compound & symmetry & theory & elastic Debye temperature [K] \\
\hline
orthorhombic Mg2ZnS2Se & Cmc21 & GGA-PBEsol & 299.1 \\
monoclinic In3GaNAs3 & Cm & PET-OMat-S (machine-learned potential) & 259.0 \\
Rb3LuSc2Po6 & C2/m & HSE & 156.3 \\